Computed values

NbCuSi in P4/nmm / DFT (r2SCAN) / interband imaginary permittivity ε″ at 0.5 eV 54 / interband imaginary permittivity ε″ at 0.75 eV 44 / interband imaginary permittivity ε″ at 1 eV 41 / interband imaginary permittivity ε″ at 1.25 eV 36 / interband imaginary permittivity ε″ at 1.5 eV 27 / interband imaginary permittivity ε″ at 2 eV 22
La6Cu6O17 in C2/m / DFT (r2SCAN) / bulk modulus K 126 GPa
K3MnS8Y3 in R-3m / r²SCAN+rVV10 / energy offset ΔE to the next same-spin valence band 0.00 eV
In3Se4Sn in I4/mmm / r²SCAN+rVV10 / modulus of rigidity (G) 18.3 GPa / Young modulus 49.7 GPa / Poisson's ratio 0.36 / D_calc 6.39 g/cm^3 / K 58.9 GPa / universal elastic anisotropy (A_U) 0.56
Y4In in C2/m / DFT (r2SCAN) / density of states at the Fermi level 0.79 per eV per atom
Ge3IrY4 in Pmm2 / DFT (r2SCAN) / product of resistivity and electron mean free path along the least favourable axis 59.0 ×10⁻¹⁶ Ω m²
H2RbSbZn2 in Cmcm / DFT (r2SCAN) / effective electron mass in the c direction 0.19 m_e / a-axis electron effective mass 1.4 m_e
La2MgGa6 in P-3m1 / DFT (r2SCAN) / number of 4p electrons per gallium atom in filled states 2.1 / centroid of the occupied Ga 4p PDOS (E_F = 0) -2.91 eV
Ag2Ga3Mg in Cmmm / DFT (r2SCAN) / reflectance at 450 nm 77 % / reflectance at 550 nm 84 % / reflectance at 633 nm 86 % / reflectance at 650 nm 87 %
Pd6ZnZr in P4/mmm / DFT (r2SCAN) / bare Drude plasma energy 4.01 eV / smallest principal value of unscreened ħω_p 3.87 eV / lowest bulk plasmon energy 9.75 eV / solar absorptivity of the opaque material 42 % / visible light transmittance of a 10 nm film 14 % / width of the photon-energy range with hyperbolic dispersion 0.00 eV
Al3HfZr5 in P6_3/mcm / DFT (r2SCAN) / EFG tensor eigenvalue V_zz for Hf 1.07 ×10²¹ V/m² / quadrupole asymmetry parameter for hafnium 0.00 / absolute value of the nuclear quadrupole coupling constant of hafnium 87.3 MHz / highest ν_NQR(Hf) 18.7 MHz / EFG tensor eigenvalue V_zz for Al 0.65 ×10²¹ V/m² / quadrupole asymmetry parameter for aluminum 0.50
As2C3Zr5 in R-3m / DFT (r2SCAN) / modulus of rigidity (G) 116 GPa / Young modulus 286 GPa / Poisson's ratio 0.24 / D_calc 6.76 g/cm^3 / K 179 GPa / universal elastic anisotropy (A_U) 0.20